DFT results

CaLaNi2Sb2 (P63/mmc) by r2SCAN meta-GGA => ε′(633 nm) -0.09, imaginary part of the dielectric function at 633 nm 13
Ba5ZnIn4 (P4/mmm) by r2SCAN meta-GGA => ε′(633 nm) -9.3, imaginary part of the dielectric function at 633 nm 15